Ni on Hf's site in monoclinic HfO2 (P21/c) (charge +1, spin 1/2, about C1 symmetry, nucleus: Hf with 7 O at 2.04 to 2.37 Å, 2.37 Å from the atom with the most spin) was studied in HSE06 (remark: hardly checked against measurements for such a metal; a lower, rearranged state exists; the ground state is unsure; the isotropic part lacks core polarization), where its A_iso(¹⁷⁷Hf) equals -10.9 MHz and its ¹⁷⁷Hf anisotropic hyperfine parameter b (A∥ = a + 2b) equals -0.49 MHz. Within PBE0-D3(BJ)/SMD//B3LYP-D4, aqueous Si–N bond cleavage in Si(NHSiH3)2(OH)-NHSiH3 (Si3N4 cluster model) by H2O with the assistance of H3PO4 (associative alternative to the lowest reaction path identified, at 1 M etchant with 3 more explicit waters) (remark: this method missed its lab check; ωB97M-V's Si-N barriers are far below those from measured etch rates) is found to have a maximum Gibbs energy rise from the reactants or any minimum to a later transition state at 25 °C of 64.2 kJ/mol.